{"formula": "α-Ti", "measured": "a = 2.951, c = 4.684 Å (α), density = 4.5 g/cm³ (α, hexagonal)", "xc": "DFT-PBEsol", "a [Å]": 2.896, "unit cell dimension c [Å]": 4.578, "volumetric mass density [g/cm^3]": 4.779, "average nearest-neighbour interatomic distance [Å]": 2.835, "mean Ti–neighbor distance (12 nearest neighbors) [Å]": 2.866}